DFT results

According to LDA, orthorhombic Pca2₁ HfO2 ((101) film, equibiaxial strain -3%, single domain, long axis labelled 1, polarization axis labelled 3 with its sense taken from the fluorite parent) (remark: not checked against measurements) has a piezoelectric constant e33 of -1.96 C/m², a piezoelectric constant e31 of -1.19 C/m², a piezoelectric constant e32 of -1.90 C/m², a piezoelectric constant e15 of -0.16 C/m² and a piezoelectric constant e24 of 0.69 C/m².